First-principles data

Formula & System & Theory & Remark & log10 of the Ru(0001)/HfO$_2$ uptake rate ratio at 150 °C & log10 of the Ru(0001)/HfO$_2$ uptake rate ratio at 250 °C & log10 of the Ru(0001)/HfO$_2$ uptake rate ratio at 350 °C \\
\hline
bare Ru(0001) surface relative to amorphous HfO$_2$ with 6.7 OH nm⁻² & initial uptake of HfCl4 after the inhibitor trimethylamine (100 Pa; a full layer wherever it stays), precursor partial pressure 10 Pa & transition-state theory on r²SCAN+rVV10 (no better than guessing on published processes) & this method missed its lab check on sticking probabilities; first steps on ideal surfaces, not a film's selectivity; one patch of a glass that a learned potential made; this approach missed its lab check on selectivity; uptake on HfO2 may be too high; uptake on Ru(0001) is rough & -2.1 & -2.5 & -2.8 \\